Computed values

Ga<sub>2</sub>InAg<sub>3</sub>Se<sub>6</sub> in C2/m, [100] axis strained uniaxially by +4.5% | r2SCAN | volume 22 Å³/atom
Rh2Sn3Pb in Fmm2 | PBEsol | lowest optical phonon at the zone centre (negative if imaginary) 83.91 cm⁻¹
Al5SeS4 in Immm | PET-OMAD-S (machine-learned potential) (remark: without LO-TO splitting) | top optical phonon 282 cm-1
W<sub>3</sub>TaTi in Fmm2 | LDA | density of states within about 0.2 eV of the Fermi level 0.865 states/eV per atom
In5N2Sb3 in Imm2, +1.6% uniaxial strain along [010], other dimensions held | LDA | density of states within about 0.2 eV of the Fermi level 0.263 states/eV per atom
SnNi<sub>2</sub>La<sub>2</sub>SiN<sub>2</sub> in P4mm | AM05 | density of states within about 0.2 eV of the Fermi level 0.465 states/eV per atom
NbTe<sub>2</sub> in P6<sub>3</sub>/mmc, +2% (0001) biaxial strain | r2SCAN+D3(BJ) | density of states within about 0.4 eV of the Fermi level 0.662 states/eV per atom | energy relative to the unstrained cell 7.969 meV/atom | mean in-plane stress, positive in tension 2.474 GPa
FeC<sub>4</sub>O<sub>4</sub> in Ibam, uniaxially strained by +2% along [100], zero transverse strain | MS-PBEl | hole mass (harmonic mean over directions) 3.499 m_e